Computed values

| crystal | symmetry | case | method | remark | result |
|---|---|---|---|---|---|
| WMo3Te8 | P-6m2 | neutral Te vacancy (site 4 of 4), 36-atom cell | HSE06@PBE | - | theoretical largest spacing between adjacent energy levels near the Fermi level 0.979 eV; theoretical gap between the highest occupied and lowest unoccupied levels 0.979 eV; total magnetization of the cell 2 μ_B; maximum atom-resolved spin moment 0.595 μ_B |
| KNaTeO3 | P3 | - | DFT (r2SCAN) | doubtful: the cell and its end members may not have kept one structure | mixing enthalpy with respect to P-3 K2TeO3 and P-3 Na2TeO3 24.07 meV atom⁻¹ |